Computed values

Task: estimate the r²SCAN ΔSCF on r²SCAN+rVV10 geometries result for a surface O atom (bonded to Si, and to Mo of the adsorbate; 0.2 Å above the adsorbate-free surface's top heavy atom) beside the adsorbed product of the step O-H* + Mo(NtBu)2(NMe2)2 → O-Mo(NtBu)(NHtBu)(NMe2)2* on (101)-oriented α-cristobalite SiO₂ with a single-silanol surface concentration of 4.9 × 10¹⁴ cm⁻² (adsorbed at an areal density of 0.61/nm²) (remark: its lab check passed, but had no case like this; the product may have lower forms).
Answer: O 1s binding energy (referenced to the vacuum level of the adsorbate-free surface, calibrated to one measured line) 535.61 eV, O 1s relative binding energy (substrate line set to zero) -2.37 eV, initial-state part of BE(O 1s) − BE(substrate O 1s) -1.40 eV and final-state (screening) contribution to the O 1s binding energy shift from the substrate line -0.97 eV